Formula	Space group	Functional	Result
Ba3Rh2BiO9	P-3m1, trigonal	optB88-vdW	maximum site-projected spin moment 0.846 μ_B
Sr2RuGa	R3m	r2SCAN+D3(BJ)-ATM	enthalpy of formation -0.21 eV per atom